Computed values

Compound & Space group & System & Method & Remark & Lowest principal value of the elastic dipole (positive if it expands the crystal) (charge +1, Fermi level at the valence band top) [eV] & Middle principal value of the elastic dipole (positive if it expands the crystal) (charge +1, Fermi level at the valence band top) [eV] & Highest principal value of the elastic dipole (positive if it expands the crystal) (charge +1, Fermi level at the valence band top) [eV] \\
\hline
wurtzite ZnO & P63mc & N on O's site next to interstitial Li, in its lowest form at each charge & HSE06 & not checked against measurements & 4.4 & 8.1 & 8.2 \\